Calculated properties

zinc-blende BN, vacancy–oxygen complex (V_{B}–O_{N}), charge 0, spin 1, about C3v symmetry, nucleus: B with 4 N at 1.56 Å, 2.89 Å from the atom with the most spin, mean of 3 alike; HSE (remark: in a test radical the isotropic part was over 25% off the all-electron value); isotropic ¹¹B hyperfine coupling constant: -1.04 MHz; dipolar hyperfine coupling T of ¹¹B (A∥ = a_iso + 2T): 0.38 MHz